compound, symmetry, theory, remark, K/μ, longitudinal wave velocity [km/s], shear wave velocity [km/s], Debye-averaged speed of sound [km/s], θ_D [K], "κ_L,min [W/m·K]"
Mn3PdS6 (manganese palladium sulfide), "R-3, #148", r2SCAN, "metallic, and in good metals electrons carry most of the heat", 2.22, 4.65, 2.47, 2.76, 313, 0.78
RbCuAl(PO4)2, P21/c, r2SCAN, -, 1.62, 5.62, 3.27, 3.63, 463, 1.2